CCSD(T)//ωB97X-D3(BJ) run on the gas-phase dissociative ionization e⁻ + SiI(OMe)2 → Si(OMe)2 + I⁺ + 2 e⁻ (remark: not checked against measurements) finished: thermochemical threshold at 0 K = 11.46 eV
ωB97X-D3(BJ) run on gaseous AlMe(iPr), name: isopropyl(methyl)aluminium finished: zero-point vibrational energy (ZPVE) = 3.489 eV
transition-state theory on optB88-vdW//r2SCAN+rVV10 run on bare Ru(0001), reaction Hf(OtBu)4 → Hf(OtBu)3* + OtBu* (Hf(OtBu)4 = tetrakis(tert-butoxo)hafnium) at a full inhibitor layer of trimethoxy(propyl)silane (bound by Si(nPr)(OMe)3 → SiC6H15O3* + ½ H2; 1.9 per nm²), less one molecule per cell,, 1.57 nm² cell, gas at 10 Pa (remark: not checked against measurements; the product can fall back, so it assumes a further step that takes 1 s; with estimated vibrations) finished: log10 of the net rate per site in s⁻¹ at 150 °C, for this reaction in the absence of competing ones = -16.2, log10 of the net rate per site in s⁻¹ at 250 °C, for this reaction in the absence of competing ones = -16.1, log10 of the net rate per site in s⁻¹ at 350 °C, for this reaction in the absence of competing ones = -16.3
r2SCAN+rVV10 run on clean Si(001)-2×1, with its top layer of Ge, reaction Sb (adatom) + Ge (top layer) → Sb (top layer) + Ge (adatom) (an adatom's exchange into the top layer), 2.36 nm² cell (remark: not checked against measurements) finished: energy change of the reaction = -0.04 eV
DFT (r2SCAN) run on amorphous InGaZnO4, O atom (bonded to 3 In and 1 Zn; 2.52 Å from the defect) at an O vacancy holding one H (charge -1; as H on metal; the missing O was bonded to 2 In, 1 Ga and 1 Zn; nearest metals In at 2.1 Å, Ga at 2.1 Å, Zn at 2.2 Å, In at 2.3 Å and Zn at 3.3 Å) (remark: not checked against measurements; a learned potential made the glass; it may ionize in a larger cell; metals trap two of the electrons, and in HSE06 such forms are almost never as stable as charge +1; without the cell's charged background, about 0.2 eV higher per unit of positive charge; with the core hole its sign may differ) finished: initial-state O 1s core-level binding energy shift relative to the O average in the defect-free film = 0.01 eV, defect-induced initial-state shift in the O 1s binding energy of the same atom = -0.24 eV
r2SCAN-D4//ωB97X-D3(BJ) run on gas-phase dissociative electron attachment e⁻ + Ga(C5Me5)Me2 → GaMe2⁻ + C5Me5 (remark: not checked against measurements) finished: thermochemical threshold at 0 K = 1.63 eV
detailed balance with unit sticking on optB88-vdW//rev-vdW-DF2 run on H2 adsorbed on Ir(111) (remark: the same calculation in rev-vdW-DF2 missed its lab check on binding energies) finished: log10(k_des/s⁻¹) at 200 °C = 11.0, log10(k_des/s⁻¹) at 300 °C = 10.9, log10(k_des/s⁻¹) at 400 °C = 10.9
rev-vdW-DF2 run on reaction (1/2) Nb₂I₁₀(cr) → NbI₅(g), molecular crystal, space group P-1, 1 formula unit per primitive cell (remark: this method missed its lab check on differences between like compounds; probably too high, as the crystal has no thermal expansion or disorder; the crystal's vibrations may need more k-points) finished: subl. entropy (298 K, 1 bar) = 201 J/(mol K)